* Ba4SnTe5 (space group I4): r2SCAN+rVV10 average self-force constant of Ba 60 N/m, average self-force constant of Sn 40 N/m, average self-force constant of Te 56 N/m